Calculated properties

compound & symmetry & functional & remark & heat of formation [eV per atom] \\
\hline
Mg$_{2}$NiCu$_{3}$ & R-3m & PET-OMat-S (machine-learned potential) & - & -0.17 \\
In6GaSb7 & R3 & PBEsol & - & -0.08 \\
Ir2HgGa & P42/mmc & r²SCAN & - & 0.13 \\
Rb$_{2}$InBiCl$_{6}$ & Fm-3m & PET-OMat-S (machine-learned potential) & - & -1.53 \\
Sn$_{5}$Se$_{2}$Te$_{3}$ & Immm & r²SCAN & - & -0.31 \\
Zr2V4Mo2Si3Ge & C2 & r²SCAN & - & -0.37 \\
Ag$_{2}$PbS$_{3}$ & Cc & r²SCAN & - & -0.17 \\
La$_{3}$TiO & Pm-3m & PBEsol & - & -1.00 \\
BeHg$_{3}$Te$_{4}$ & P-4m2 & SevenNet-0 (machine-learned potential) & - & -0.20 \\
V7Ir & I4/mmm & SG4 & - & -0.28 \\
MgAg$_{2}$Cd & P4/mmm & LAK & - & -0.06 \\
Sn$_{4}$Cd$_{4}$Te$_{3}$Se$_{5}$ & Cmm2 & rev-vdW-DF2 & - & -0.33 \\
Mo$_{2}$ZnC & R-3m & HSE06 & - & 0.05 \\
Fe$_{7}$Ir$_{3}$PdNi$_{3}$ & P4mm & PET-OMat-S (machine-learned potential) & - & -0.03 \\
W3RuS4 & P-1 & GAM & doubtful: it includes the strain energy of another functional's geometry & 0.12 \\
MgIrRhAl & F-43m & r²SCAN & - & -0.85 \\
Zr$_{3}$TiV$_{2}$Ge$_{4}$ & Amm2 & PET-MAD-S 1.6 (machine-learned potential) & - & -0.69 \\
Pt5Sn2 & P4/mmm & SG4 & - & -0.39 \\
Ta$_{5}$WCr$_{4}$ & P4/mmm & AM05 & doubtful: it includes the strain energy of another functional's geometry & -0.01 \\
cubic antiperovskite Ca$_{3}$SnO & - & PBEsol & - & -1.71 \\
Sr$_{2}$MnZnO$_{2}$SeS & P3m1 & r²SCAN & - & -2.08 \\
MnPt$_{4}$Cd$_{3}$ & Pmmm & BEEF-vdW & doubtful: it includes the strain energy of another functional's geometry & -0.31 \\
SiNbO4 & I-4m2 & r²SCAN & - & -2.63 \\
Zr$_{2}$Nb$_{2}$C$_{3}$ & C2/m & r²SCAN & - & -0.89 \\
Cu$_{2}$GaInO$_{4}$ & P-3m1 & PBEsol & - & -1.25 \\
Mn3Al5 & Cmmm & PET-OMat-S (machine-learned potential) & - & -0.24 \\
Sr$_{4}$OSe$_{3}$ & P4/mmm & r²SCAN-L & doubtful: it includes the strain energy of another functional's geometry & -2.25 \\
Hf4N6NbW & Amm2 & rev-vdW-DF2 & doubtful: it includes the strain energy of another functional's geometry & -1.64 \\
Ta$_{4}$Nb$_{3}$ & P6/mmm & vdW-DF-cx & doubtful: it includes the strain energy of another functional's geometry & 0.16 \\
NaRhS$_{2}$ & R3m & RPA@r²SCAN & - & -0.95 \\
Ta$_{2}$NbVO$_{10}$ & Cm & PBEsol & - & -2.69 \\
MgY$_{3}$Ga$_{2}$ & P4/mmm & vdW-DF2 & - & -0.39 \\